Simulation summary

## Si8Ge6SnC [Cm]
BLYP results
remark: doubtful: it includes the strain energy of another functional's geometry
alloy formation enthalpy from the Pm parent compounds Si4Ge3Sn and Si4Ge3C: 23.33 meV/atom